DFT results

Ir2Co3PtAl2 (Pmmm) / HISS / magnetic moment per atom: 0.89 μB/atom
Ge5C7 (Cm, monoclinic), -3.6% biaxial strain in the (001) plane, other dimensions held / r²SCAN (remark: doubtful) / strain energy: 42.23 meV per atom
Ga5N2P2As (C2, monoclinic), C2 order / GGA-PBEsol (remark: doubtful: it relaxed to a cell whose proportions differ from the given one's by over 8%) / enthalpy of formation: -0.28 eV/atom
Zr2MnS4 (Fd-3m), spins ferromagnetic / LDA (remark: doubtful: it includes the strain energy of another functional's geometry) / enthalpy of formation: -1.37 eV/atom
Nb4Mo2Si3Ge (Cm, monoclinic) / r²SCAN / ρ_calc: 7.694 g/cm3 / nearest-neighbor distance averaged over all atoms: 2.523 Å / lattice parameter along the a axis: 13.23 Å / b lattice parameter: 7.101 Å / length of lattice vector c: 9.358 Å / β (conventional cell): 135.0 °
C2H6N4S2 (P21/c) / r2SCAN+D3(BJ) (remark: doubtful) / hole effective mass mh* harmonically averaged over directions: 2.592 mₑ
Na6CrFeSi2C2O14 (Pm), +0.75% shear strain between [010] and [100] / r2SCAN+rVV10 (remark: not the ground state) / maximum local spin moment: 4.015 Bohr magnetons
CrInF6 (chromium indium fluoride) (R-3, rhombohedral) / WC / lowest zone-center optical phonon frequency (negative if imaginary): 122.5 1/cm